Simulation summary

Crystal & Symmetry & Case & Method & Remark & Result & measured \\
\hline
Li2Ga2S3Se & C2 & - & DFT-r2SCAN & - & hole mass (harmonic mean over directions) 0.605 m_e; highest zone-centre vibration of the computed cell 375.9 cm⁻¹ & - \\
TiTa$_2$Al$_2$ & #127 & - & HSEsol+SOC & - & volume 16 Å³/atom & - \\
Cu$_2$HgSiSeS$_2$Te & #8 & [100] axis strained uniaxially by -1% & DFT-HSE06 & - & calculated smallest direct gap 1.268 eV; energy relative to the unstrained cell 0.678 meV/atom; uniaxial stress, positive in tension -0.985 GPa & - \\
TaW$_3$ & #71 & (001)-plane biaxial strain: -1% & DFT-r2SCAN & - & lattice constant a 3.163 Å; lattice constant b 4.471 Å; lattice constant c 9.131 Å; density 18.84 g/cm³; mean distance to the nearest neighbour 2.739 Å; shortest distance from Ta to its first shell of neighbours 2.738 Å & - \\
RePt$_8$ & #139 & - & r2SCAN+rVV10 & - & volume 15 Å³/atom & - \\
BaAuInGa$_2$ & #44 & - & DFT (LDA) & - & formation energy -0.6 eV/atom & - \\
V$_6$N & #162 & - & DFT-HSE06 & - & density of states within about 0.2 eV of the Fermi level 0.926 states/eV per atom & - \\
ZrSn3S8 & R-3m & - & GAM & - & mean electron effective mass 0.53 m_e & - \\
Al$_4$Si$_4$As$_3$P & #8 & - & SOGGA & - & hole mass (harmonic mean over directions) 0.241 m_e & - \\
CaBi$_2$ & #11 & keeping the CaSb$_2$ lattice & DFT-HSE06 & doubtful: a control may not isolate what it is meant to, or may not be quite as described & density of states within about 0.2 eV of the Fermi level 0.264 states/eV per atom & - \\
ZrAuGa & #187 & - & DFT-r2SCAN & - & calculated band gap 0.0 eV & - \\
orthorhombic BaSi$_2$ & #62 & (010) plane strained biaxially by +1.6%, remaining dimensions unchanged & DFT-r2SCAN & - & calculated band gap 1.1 eV & unstrained BaSi2 (Pnma): band gap 1.3 eV \\
Ag2ZnO2 & Ibam & - & DFT-PBEsol & doubtful & hole mass (harmonic mean over directions) 0.720 m_e & - \\
WGe$_2$ & #139 & [110] axis strained uniaxially by +0.5% & DFT-HSE06 & - & calculated band gap 0.0 eV & - \\
ordered ZrW$_{0.5}$Mo$_{0.5}$ & #99 & - & r2SCAN+SOC & - & formation energy 0.1 eV/atom & - \\
VTaO$_4$ & #22 & - & DFT-r2SCAN & not the ground state & formation energy -2.9 eV/atom & - \\
Zn$_6$S$_2$TeSe$_3$ & #1 & [001] axis strained uniaxially by -1.5% & DFT (LDA) & - & calculated band gap 1.4 eV & - \\
orthorhombic BeSiN$_2$ & - & pressurized to 2.5 GPa & DD-PBE0 & - & calculated band gap 7.1 eV & - \\
CaNbP & #129 & - & DFT-PBEsol & - & lowest optical phonon at the zone centre (negative if imaginary) 156.3 cm⁻¹ & - \\
In$_4$As$_3$Bi & #38 & - & DFT-PBEsol & - & shear modulus (Hill average) 21.36 GPa; Young's modulus (Hill average) 55.90 GPa; Poisson's ratio (Hill average) 0.309; longitudinal speed of sound in a polycrystal 3.561 km/s; transverse speed of sound in a polycrystal 1.874 km/s; elastic Debye temperature 199.7 K & - \\
SnWMoS$_6$ & #8 & [010] axis strained uniaxially by -1% & r2SCAN+D3(BJ) & - & energy relative to the unstrained cell 1.238 meV/atom; uniaxial stress, positive in tension -2.031 GPa & - \\
KRbH$_2$F$_4$ & #97 & - & DFT-PBEsol & - & calculated smallest direct gap 6.970 eV & - \\
Na$_2$HgSnS$_3$Te & #8 & - & r2SCAN+SOC & doubtful: it includes the strain energy of another functional's geometry & formation energy -0.7 eV/atom & - \\
TiIr$_4$Pt & #216 & - & DFT-PBEsol & - & lowest optical phonon at the zone centre (negative if imaginary) -107.4 cm⁻¹ & - \\
CdIn$_2$Se$_4$ & #97 & - & optB88-vdW & - & calculated band gap 0.0 eV & CdIn2Se4 (α, P-42m): band gap 1.61 eV (83 K, indirect, photoconductivity) \\
Li$_2$GaVO$_4$ & #82 & - & r2SCAN+SOC & - & largest spin moment on one atom 1.817 μB; largest orbital moment on one atom, in size 0.031 μB & - \\
Hf$_2$ZrS$_4$Te$_2$ & #156 & pressurized to 4 GPa & r2SCAN+D3(BJ) & - & density of states within about 0.2 eV of the Fermi level 0.221 states/eV per atom & - \\
Nb$_3$As & #223 & - & optPBE-vdW & - & density of states within about 0.2 eV of the Fermi level 0.600 states/eV per atom & - \\
Sr2CaPbTe4 & P2/m & +1.5% uniaxial strain along [001] & DFT-HSE06 & without LO-TO splitting & highest zone-center phonon frequency 174 cm-1 & - \\
ilmenite NiTiO3 & R-3 & -1.5% uniaxial strain along [0001] & B3LYP & not the ground state; doubtful: the step to a band edge, which was taken from another method's bands, may not hold here & calculated band gap 4.2 eV & - \\
ordered Al$_{0.5}$In$_{1.5}$S$_3$ & #8 & - & DFT-HSE06 & - & density 3.197 g/cm³; mean distance to the nearest neighbour 2.337 Å; lattice constant a 12.99 Å; lattice constant b 7.306 Å; lattice constant c 7.051 Å; β of the conventional cell 118.9 ° & - \\
In$_4$AlAs$_2$Bi$_3$ & #44 & - & DFT-r2SCAN & doubtful; metallic, and in good metals electrons carry most of the heat; the lattice part leaves out scattering by electrons, so may be too high & mean lattice thermal conductivity at 300 K 3.220 W/(m K); mean lattice thermal conductivity at 300 K with a single isotope of each element 3.222 W/(m K) & - \\